IrFeYSi2 in I-4m2, +2% biaxial strain in the (001) plane, other dimensions held by r²SCAN => mean nearest-neighbour distance 2.516 Å, minimum first-shell distance around Y 3.163 Å, longest Y bond length in the first coordination shell 3.173 Å
silicon(IV) oxide in Ia-3d, +1.5% biaxial strain in the (111) plane, other dimensions held by GGA-PBEsol => mean nearest-neighbour distance 1.626 Å, minimum first-shell distance around O 1.625 Å, longest O bond length in the first coordination shell 1.631 Å
Cd7SnSe4Te4 in Pm, on the lattice of SnGe7Se4Te4 by r2SCAN+rVV10 => mean nearest-neighbour distance 2.795 Å, mean bond length between the Cd site and its 3 nearest neighbours 2.856 Å
yttrium hypocarbide electride in R-3m, +1.5% biaxial strain in the (10-10) plane, other dimensions held by r²SCAN => mean nearest-neighbour distance 2.489 Å, minimum first-shell distance around C 2.489 Å, longest C bond length in the first coordination shell 2.508 Å
CoWGe in Pnma, on the lattice of VCoGe by r²SCAN => mean nearest-neighbour distance 2.359 Å, mean bond length between the W site and its 11 nearest neighbours 2.697 Å
Sn4PtIr3Mn4 in P-43m, spins tetrahedral by GGA-PBEsol => mean nearest-neighbour distance 2.624 Å
YIn2ScN4 in Pmm2, on the lattice of ScGa2YN4 by HSE => mean nearest-neighbour distance 2.044 Å, mean bond length between the In site and its 4 nearest neighbours 2.074 Å
In2AgSb in Amm2, on the lattice of In2AuSb by GGA-PBEsol => mean nearest-neighbour distance 2.776 Å, mean bond length between the Ag site and its 6 nearest neighbours 2.791 Å